DFT results

YAu<sub>4</sub>Zn<sub>3</sub> (R-3m), substitutional scandium on the yttrium site (ScY), 1-in-4 replacement | DFT-PBEsol | substitution energy E<sub>sub</sub>: 0.51 eV